When a slab model of the tetragonal Hf0.5Zr0.5O2 (101) surface (P42/nmc, free-standing, 6 cation layers) (indexed on a 3.6 × 3.6 × 5.2 Å cell, Hf and Zr in alternate planes, bare, doped with 2 Gd for Hf and 1 O vacancy per 45 Å² cell, dopants in the outermost cation layer) is calculated with LDA on r²SCAN+rVV10 geometries (remark: the same calculation in r2SCAN+rVV10 missed its lab check; the doped film is only metastable; the doped film is only metastable with the dopants in the middle), the segregation energy E_seg relative to the centre of the film (negative if favourable) is -0.652 eV per Gd.

We ran r²SCAN on an In atom (bonded to 5 O; to 6 O without the defect; 2.66 Å from the defect) (the higher in coupling of 2 such) at an O vacancy (charge +2; the missing O was bonded to 4 In; nearest metals In at 2.4 Å, Ga at 2.4 Å, In at 2.6 Å, In at 2.7 Å and In at 2.7 Å) in amorphous In-Ga-Zn-O (In:Ga:Zn = 3:1:1) (remark: such values missed their lab check, which had only other elements; a learned potential made the glass; the structure isn't a minimum in HSE06; the sign means little, as η is near 1) and found that its ¹¹⁵In nuclear quadrupole coupling constant (C_Q) is 306 MHz and its EFG tensor asymmetry is 0.95.

When an O atom (bonded to 4 In at 2.12 to 2.57 Å) in amorphous In-Zn oxide (In:Zn = 1:1) (defect-free, quenched sample 2) is calculated with LAK on r²SCAN geometries (remark: such values missed their lab check; a learned potential made the glass), the C_Q (e²qQ/h) of ¹⁷O is 2.53 MHz.

When a free-standing (001) film of 6 cation layers cut from polar orthorhombic (Pca21) HfO2 (polar axis c, 1×2 cell, with 2 × (OH⁻ added on the positive face and H⁺ added on the negative face), doped with 2 La for Hf and 1 O vacancy per 52 Å² cell, dopants in the outermost cation layer at the polarization's positive face) is calculated with LDA on r²SCAN+rVV10 geometries (remark: not checked against measurements), the solution energy E_sol of La from hexagonal La2O3, with release of monoclinic HfO2 is -0.823 eV per La.

We ran GGA-PBEsol on Cu4/Ti(0001) (most stable isomer lying flat on the surface) (remark: the program warned about an electronic state; the slab's magnetism may be an artefact) and found that its shortest Cu-Cu bond length in the cluster is 2.51 Å, its minimum distance to surface Ti atoms is 2.39 Å, its net spin magnetisation of the cluster by Hirshfeld partitioning is 0.0 μB and its cluster–substrate binding energy excluding the relaxation of the detached cluster (positive = bound) is 11.32 eV.

We ran ωB97M-V//r²SCAN+rVV10 on InMe3 adsorbed on amorphous SiO2 with 2.1 OSiMe3 and 2.1 OH per nm² (molecularly adsorbed at 0.69 per nm²) (remark: not checked against measurements; distant slab atoms move, so it may depend on the cell's size; one small patch, and a learned potential made the glass; the surface is metastable, as it has a lower form) and found that its electronic adsorption energy ΔE_ads, exothermic negative is -0.91 eV.

We ran harmonic transition-state theory on r²SCAN+rVV10//rev-vdW-DF2 on the reaction cyclo[C(CCH)CCHCHCHCH]* → cyclo[C(C)CCHCHCHCH]* + CH* on Ru(10-15) (remark: the same calculation in rev-vdW-DF2 missed its lab check on barriers) and found that its decadic logarithm of the forward rate coefficient in s⁻¹ at 200 °C is 3.2, its decadic logarithm of the forward rate coefficient in s⁻¹ at 300 °C is 4.9, its decadic logarithm of the forward rate coefficient in s⁻¹ at 400 °C is 6.2 and its log10 of the reverse reaction rate per site in s⁻¹ at unit coverages and 300 °C is 0.5.

When an O atom (bonded to 3 In; 2.97 Å from the defect) at interstitial H (charge -1; as H on metal; nearest metals In at 1.8 Å, Ga at 2.3 Å, Ga at 2.7 Å, Zn at 2.8 Å and Zn at 3.0 Å) in amorphous In-Ga-Zn-O (In:Ga:Zn = 4:2:3) is calculated with LAK on r²SCAN geometries (remark: such values missed their lab check; a learned potential made the glass; usually not the lowest form at this charge), the C_Q (e²qQ/h) of ¹⁷O is 4.94 MHz.

When an O atom (bonded to 4 Zn; 3.85 Å from the defect) at interstitial H (charge +1; as a hydroxyl; nearest metals Zn at 2.3 Å, In at 2.7 Å, Zn at 2.7 Å, Zn at 2.8 Å and In at 2.8 Å) in amorphous indium zinc oxide with an atomic In:Zn ratio of 1:3 is calculated with r²SCAN (remark: not checked against measurements; a learned potential made the glass; without the cell's charged background, about 0.2 eV higher per unit of positive charge; with the core hole its sign may differ), the O 1s BE shift (initial state only) vs. mean O BE of the defect-free film is 0.14 eV and the initial-state O 1s core-level binding energy shift relative to the same atom in the defect-free structure is 0.12 eV.

We ran PBEsol (partly with r²SCAN force constants) + T-matrix and Boltzmann transport on Mg on B's site in BN (F-43m) (charge +1, 2 unpaired electrons, no free-carrier scattering, 1e20 defects/cm³) (remark: the same calculation in r2SCAN missed its lab check on dopants that give free carriers; the defect's scattering is probably a little low; leaves out scattering by the defect's spin or reorientation; rough, as its spin state depends on the k-points) and found that its lattice thermal conductivity (LTC) at T = 200 K is 631 W/(m K), its lattice thermal conductivity (LTC) at T = 400 K is 309 W/(m K) and its lattice thermal conductivity (LTC) at T = 600 K is 254 W/(m K).

We ran transition-state theory on rev-vdW-DF2//r²SCAN+rVV10 on the reaction MoF6 → MoF5* + F* at a full inhibitor layer of acetic acid (bound by AcOH + NH2* → C2H3O2* + NH3; 4.3 per nm²) on a-Si3N4 with an areal density of 4.3 per nm² for NH2 and 4.3 per nm² for NH (1.16 nm² periodic slab, gas held at 10 Pa) (remark: not checked against measurements; from a constrained structure, not a true saddle; its edge-sharing tetrahedra may be unusually reactive; one patch of a glass that a learned potential made; the product can fall back, so it assumes a further step that takes 1 s; the slab has a lower form; with estimated vibrations) and found that its log₁₀ of the net reaction rate per surface site (s⁻¹) at 250 °C, side reactions ignored is -6.9, its log₁₀ of the net reaction rate per surface site (s⁻¹) at 400 °C, side reactions ignored is -8.4 and its log₁₀ of the net reaction rate per surface site (s⁻¹) at 550 °C, side reactions ignored is -9.3.

When SiH4 adsorbate on a bare diamond(100) slab, symmetric (2×1) dimer reconstruction (molecularly adsorbed at 0.99 per nm²) is calculated with HSE06-D3//r²SCAN+rVV10 (remark: the same calculation in r2SCAN+rVV10 missed its lab check; at best metastable, as a reacted form is lower in r2SCAN+rVV10), the electronic adsorption energy ΔE_ads, exothermic negative is -0.28 eV.

We ran r²SCAN+rVV10 on HfCl4 adsorbed on a full inhibitor layer of ethanol (bound by EtOH + OH* → C2H5O* + H2O; 5.9 per nm²), less one molecule per cell, on amorphous HfO2 surface with an OH density of 6.7 nm⁻² (1.19 nm² supercell) (remark: it binds more strongly between the inhibitors; one patch of a glass that a learned potential made) and found that its minimum Cl(molecule)–Hf(surface) distance is 3.72 Å, its vertical distance of the precursor's Hf above the undisturbed layer's highest heavy atom is -0.6 Å and its adsorbate net charge from Bader analysis is 0.00 e.

When the gas-phase reaction CH3I → CH3 + I is calculated with PBE0-D3(BJ), the C-I bond length to the leaving ligand in the reactant is 2.129 Å, the total Wiberg-Mayer bond order to the dissociating ligand is 1.02, the relaxed bond force constant k_relaxed for the bond that dissociates is 225 N/m, the Bader charge of the leaving ligand in the reactant is 0.01 e and the vertical electronic dissociation energy (unrelaxed fragments) is 297 kJ mol⁻¹.

When single Al atom on freestanding 1T-HfSe2 monolayer with two Se vacancies at nearest sites on opposite faces (at the saddle point for penetration through the sheet) is calculated with r²SCAN+rVV10 (remark: the spin state depends on the k-mesh), the Hirshfeld spin population of Al, N↑ − N↓ is 0.16 μB and the total magnetization is 3 μB.

We ran a collision-limit estimate on ωB97M-V//PBE0-D3(BJ) on the gas-phase reaction In(guan)3 → In(guan)2 + guan (guan: N,N'-diisopropyl-2-dimethylamidoguanidinato) (remark: not checked against measurements) and found that its upper limit of log10 k∞ (k∞ in s⁻¹) at 200 °C is -15.0, its upper limit of log10 k∞ (k∞ in s⁻¹) at 300 °C is -8.4 and its upper limit of log10 k∞ (k∞ in s⁻¹) at 400 °C is -3.8.

We ran RPBE ΔSCF on r²SCAN+rVV10 geometries on an O atom (in C2F3O2; bonded to C, and to 3 Mo of the surface) of reacted CF3COOH (split into C2F3O2 (on Mo) and H (on Mo)) on Mo(110)-(2×1) with 0.5 ML of O in threefold hollow sites (adsorption density 0.89 nm⁻²) (remark: its lab check passed, but had no case like this; other products may be lower) and found that its EB(O 1s) (EF = 0, calibrated to one experimental line) is 532.27 eV.

We ran PBE0-D3(BJ) on gaseous As(OH)2 and found that its permanent electric dipole moment is 1.95 D, its HOMO level is -5.49 eV, its calculated HOMO-LUMO separation is 3.43 eV, its zero-point vibrational energy is 69.4 kJ mol⁻¹, its standard molar entropy at 298 K is 310 J/(mol K) and its harmonic wavenumber of the most intense infrared absorption is 661 1/cm.

When the isolated neutral Ga–Rh diatomic system (lowest electronic state found, positive when Rh carries the partial positive charge) is calculated with scalar-relativistic r²SCAN, the dipole moment at R = 0.3 Å is -1.79 D, the dipole moment at R = 0.35 Å is -0.39 D, the dipole moment at R = 0.4 Å is 0.03 D, the dipole moment at R = 0.45 Å is 1.29 D, the dipole moment at R = 0.5 Å is -2.04 D and the dipole moment at R = 0.6 Å is -1.11 D.

When gaseous SiEt2Cl (name: chlorodiethylsilicon) is calculated with ωB97X-D3(BJ), the center-to-ligand Si-C separation is 1.877 Å, the distance between Si and Cl is 2.078 Å, the C–Si–C angle is 112 °, the minimum C-Si-Cl angle is 107 ° and the largest angle subtended at Si by C and Cl is 108 °.

We ran rev-vdW-DF2 on the reaction SiH2N(CH3)2* → N(CH3)2* + SiH2* on Si-terminated ZrSi2(021) (axes c < a < b) (remark: not checked against measurements) and found that its reaction energy with each species adsorbed separately is -0.66 eV.

We ran r²SCAN on polar orthorhombic (Pca21) ZrO2 with Ca on 3.12% of the cation sites and compensating vacancies on 1.56% of the O sites ((111) film at -3% biaxial strain, one quasi-random Zr31CaO63 cell, single domain, axis 1 the long one and 3 along the polarization as counted from fluorite) (remark: not checked against measurements) and found that its elastic stiffness constant C44 is 82 GPa, its elastic stiffness constant C55 is 79 GPa and its elastic stiffness constant C66 is 113 GPa.

We ran r²SCAN on Cu (Fm-3m) (in compression along [111], other stresses relaxed) (remark: not checked against measurements; in r2SCAN an instability sets in before the peak) and found that its compressive σ_ideal (Cauchy stress, first peak) is 30.0 GPa, its engineering compressive strain at the ideal compressive strength is 16 % and its ideal strength to Young's modulus ratio is 0.129.

When a surface Ti atom (bonded to 5 N, and to S of the adsorbate; 0.1 Å below the adsorbate-free surface's top heavy atom) beside intact adsorbed MeSH on bare TiN(100) surface (adsorption density 0.86 nm⁻²) is calculated with r²SCAN ΔSCF on r²SCAN+rVV10 geometries (remark: its lab check passed, but had no case like this; its calibration, in a metal, may not carry over), the EB(Ti 2p3/2) (EF = 0, calibrated to one experimental line) is 454.80 eV.